otherwise H-covered Si(001)-2×1, reaction H2O(g) → OH* + H* (dissociative adsorption) at the two atoms of one dimer (bare Si and bare Si), 2.36 nm² cell; transition-state theory on HSE06-D3(BJ)//r2SCAN+rVV10 with a CCSD(T) cluster correction (remark: r2SCAN+rVV10 missed its lab check on barriers); log10 of the reaction rate per free site in s⁻¹ from the gas at 1 Torr and 400 °C 4.8; log10 of the reaction rate per free site in s⁻¹ from the gas at 1 Torr and 600 °C 4.2; log10 of the reaction rate per free site in s⁻¹ from the gas at 1 Torr and 800 °C 3.9; log10 of the reaction rate per free site in s⁻¹ from the gas at 1 Torr and 1000 °C 3.8; base-10 logarithm of the rate constant (s⁻¹) at 400 °C, with the adsorbed state as the initial state 10.8; base-10 logarithm of the rate constant (s⁻¹) at 600 °C, with the adsorbed state as the initial state 11.2
α-cristobalite SiO2(101) with 4.9 single silanols per nm², reaction O-H* + SiHCl3 → O-SiHCl2* + HCl (first ligand exchange), 1.63 nm² cell; transition-state theory on RPBE//r2SCAN+rVV10 (remark: r2SCAN+rVV10 missed its lab check on barriers); log10 of the reaction rate per free site in s⁻¹ from the gas at 1 Torr and 100 °C -15.5; log10 of the reaction rate per free site in s⁻¹ from the gas at 1 Torr and 200 °C -12.1; log10 of the reaction rate per free site in s⁻¹ from the gas at 1 Torr and 300 °C -9.9; log10 of the reaction rate per free site in s⁻¹ from the gas at 1 Torr and 400 °C -8.3